Computed values

Compound; System; Theory; Remark; Principal ¹³C hyperfine coupling constant of smallest magnitude [MHz]; Principal ¹³C hyperfine coupling constant of intermediate magnitude [MHz]; A(¹³C) principal value (largest in magnitude) [MHz]; Part of the ¹³C hyperfine constant a_iso due to core-electron spin polarization [MHz]
4H-carborundum; F_C-V_Si pair, 4H polytype, charge +2, spin 3/2, on the hexagonal site of Si and the quasi-cubic site of C, about Cs symmetry, nucleus: C with 4 Si at 1.87 to 1.90 Å, 2.91 Å from the atom with the most spin, mean of 2 alike; hybrid DFT (HSE06); "a state with opposed spins is lower; not HSE06's ground state"; 4.76; 4.86; 9.67; -1.56